Compound	System	Functional	Remark	Result
OH-covered a-SiO$_2$ with 4.1 OH nm⁻²	reaction OH* + MeSO3H → O3SMe* + H2O (surface group's replacement), slab model with a 1.45 nm² lateral cell	HSE06-D3(BJ)//r2SCAN+rVV10	not checked against measurements; one patch of a glass that a learned potential made	ΔE‡ (from the adsorbed state) 0.95 eV; E$_{TS}$ relative to separated reactants -0.26 eV; activation energy of the reverse reaction starting from the adsorbed products 0.75 eV
(111) surface of silicon with one Cl atop every top-layer Si atom	etch step (*Si)2SiCl2 + HCl(g) → (*Si)SiCl3 + *SiH (HCl breaking the Si-Si back bond; once the site has reacted with 1 HCl), periodic surface cell, 1.15 nm² in area	r2SCAN+rVV10	this method missed its lab check on barriers; includes the strain of a crowded layer	barrier height measured from the adsorbed state 2.73 eV; transition state energy with respect to the separated reactants 2.57 eV; reverse reaction barrier 2.46 eV; maximum energy climb along the reaction path, from any state to a later one 2.73 eV